Calculated properties

formula & space group & functional & result \\
\hline
CrB-type YGe & - & DFT (r2SCAN) & states at the Fermi level per eV per atom of its element (Y 4d) 0.65; states at the Fermi level per eV per atom of its element (Ge 4s) 0.006; states at the Fermi level per eV per atom of its element (Ge 4p) 0.19 \\
orthorhombic IrCa$_{3}$ & #63 & r²SCAN+rVV10 & states at the Fermi level per eV per atom of its element (Ca 3d) 0.39; states at the Fermi level per eV per atom of its element (Ir 5d) 0.25 \\
monoclinic Fe$_{2}$MgKCl$_{8}$ & #12 & r²SCAN+U+rVV10 & states at the Fermi level per eV per atom of its element (Fe 3d) 3.59; states at the Fermi level per eV per atom of its element (Cl 3p) 0.19 \\
Ca2IrPdN & P4/mmm & DFT (r2SCAN) & states at the Fermi level per eV per atom of its element (Ca 3d) 0.17; states at the Fermi level per eV per atom of its element (Ir 5d) 0.50; states at the Fermi level per eV per atom of its element (Pd 4d) 0.16; states at the Fermi level per eV per atom of its element (N 2p) 0.20 \\
orthorhombic Ga$_{2}$CoY$_{5}$ & #55 & DFT (r2SCAN) & states at the Fermi level per eV per atom of its element (Y 4d) 0.50; states at the Fermi level per eV per atom of its element (Co 3d) 0.19; states at the Fermi level per eV per atom of its element (Ga 4s) 0.015; states at the Fermi level per eV per atom of its element (Ga 4p) 0.42 \\
monoclinic Au$_{3}$SiP$_{7}$ & #11 & DFT (r2SCAN) & states at the Fermi level per eV per atom of its element (Au 5d) 0.014; states at the Fermi level per eV per atom of its element (Si 3p) 0.005; states at the Fermi level per eV per atom of its element (P 3p) 0.018 \\
Y3Mg3PtCuGa & P-6 & DFT (r2SCAN) & states at the Fermi level per eV per atom of its element (Y 4d) 1.39; states at the Fermi level per eV per atom of its element (Pt 5d) 0.14; states at the Fermi level per eV per atom of its element (Cu 3d) 0.086; states at the Fermi level per eV per atom of its element (Ga 4s) 0.028; states at the Fermi level per eV per atom of its element (Ga 4p) 0.73 \\
orthorhombic Ga$_{2}$PtY$_{5}$ & #55 & DFT (r2SCAN) & states at the Fermi level per eV per atom of its element (Y 4d) 0.67; states at the Fermi level per eV per atom of its element (Pt 5d) 0.088; states at the Fermi level per eV per atom of its element (Ga 4s) 0.016; states at the Fermi level per eV per atom of its element (Ga 4p) 0.50 \\
rhombohedral Cu$_{6}$Pd$_{12}$Hf & #148 & DFT (r2SCAN) & states at the Fermi level per eV per atom of its element (Hf 5d) 0.28; states at the Fermi level per eV per atom of its element (Pd 4d) 0.42; states at the Fermi level per eV per atom of its element (Cu 3d) 0.13 \\
orthorhombic Ga$_{3}$Zn$_{2}$Y$_{2}$ & #63 & DFT (r2SCAN) & states at the Fermi level per eV per atom of its element (Y 4d) 0.57; states at the Fermi level per eV per atom of its element (Zn 3d) 0.008; states at the Fermi level per eV per atom of its element (Ga 4s) 0.012; states at the Fermi level per eV per atom of its element (Ga 4p) 0.18 \\
orthorhombic CuNi$_{2}$Sc$_{2}$ & #71 & DFT (r2SCAN) & states at the Fermi level per eV per atom of its element (Sc 3d) 0.75; states at the Fermi level per eV per atom of its element (Ni 3d) 0.33; states at the Fermi level per eV per atom of its element (Cu 3d) 0.10 \\
orthorhombic Pt$_{3}$Mg & #65 & DFT (r2SCAN) & states at the Fermi level per eV per atom of its element (Pt 5d) 0.82 \\
tetragonal ZnPt$_{6}$Hf & #123 & DFT (r2SCAN) & states at the Fermi level per eV per atom of its element (Hf 5d) 0.15; states at the Fermi level per eV per atom of its element (Pt 5d) 0.78; states at the Fermi level per eV per atom of its element (Zn 3d) 0.007 \\
monoclinic Nb$_{2}$Te$_{3}$ & #11 & DFT (r2SCAN) & states at the Fermi level per eV per atom of its element (Nb 4d) 0.82; states at the Fermi level per eV per atom of its element (Te 5s) 0.008; states at the Fermi level per eV per atom of its element (Te 5p) 0.13 \\
tetragonal In$_{2}$ZrSb & #99 & DFT (r2SCAN) & states at the Fermi level per eV per atom of its element (Zr 4d) 0.73; states at the Fermi level per eV per atom of its element (In 5s) 0.077; states at the Fermi level per eV per atom of its element (In 5p) 0.27; states at the Fermi level per eV per atom of its element (Sb 5s) 0.049; states at the Fermi level per eV per atom of its element (Sb 5p) 0.10 \\
Y3Ag2Zn7 & R-3m & DFT (r2SCAN) & states at the Fermi level per eV per atom of its element (Y 4d) 1.22; states at the Fermi level per eV per atom of its element (Ag 4d) 0.050; states at the Fermi level per eV per atom of its element (Zn 3d) 0.012 \\
triclinic Bi$_{2}$In$_{5}$Mg$_{4}$ & #2 & DFT (r2SCAN) & states at the Fermi level per eV per atom of its element (In 5s) 0.10; states at the Fermi level per eV per atom of its element (In 5p) 0.41; states at the Fermi level per eV per atom of its element (Bi 6s) 0.033; states at the Fermi level per eV per atom of its element (Bi 6p) 0.45 \\
Au2Al & Cmc21 & DFT (r2SCAN) & states at the Fermi level per eV per atom of its element (Au 5d) 0.054; states at the Fermi level per eV per atom of its element (Al 3p) 0.20 \\
Nd2Te5 & Cmcm & r²SCAN+rVV10 & states at the Fermi level per eV per atom of its element (Nd 5d) 0.048; states at the Fermi level per eV per atom of its element (Te 5s) 0.013; states at the Fermi level per eV per atom of its element (Te 5p) 0.19 \\
monoclinic Al$_{2}$GaAg$_{8}$ & #12 & DFT (r2SCAN) & states at the Fermi level per eV per atom of its element (Ag 4d) 0.053; states at the Fermi level per eV per atom of its element (Ga 4s) 0.083; states at the Fermi level per eV per atom of its element (Ga 4p) 0.60; states at the Fermi level per eV per atom of its element (Al 3p) 0.45 \\
tetragonal Pb$_{3}$Sr$_{2}$ & #127 & DFT (r2SCAN) & states at the Fermi level per eV per atom of its element (Sr 4d) 0.33; states at the Fermi level per eV per atom of its element (Pb 6s) 0.057; states at the Fermi level per eV per atom of its element (Pb 6p) 0.53 \\
Y2Sn & Pnma & DFT (r2SCAN) & states at the Fermi level per eV per atom of its element (Y 4d) 0.62; states at the Fermi level per eV per atom of its element (Sn 5s) 0.005; states at the Fermi level per eV per atom of its element (Sn 5p) 0.096 \\
Sc8Sb & I4/mmm & DFT (r2SCAN) & states at the Fermi level per eV per atom of its element (Sc 3d) 1.13; states at the Fermi level per eV per atom of its element (Sb 5s) 0.012; states at the Fermi level per eV per atom of its element (Sb 5p) 0.11 \\
PuRhPdAu & Pmmm & DFT (r2SCAN) & states at the Fermi level per eV per atom of its element (Pu 6d) 0.13; states at the Fermi level per eV per atom of its element (Pu 5f) 1.05; states at the Fermi level per eV per atom of its element (Rh 4d) 0.35; states at the Fermi level per eV per atom of its element (Pd 4d) 0.059; states at the Fermi level per eV per atom of its element (Au 5d) 0.015 \\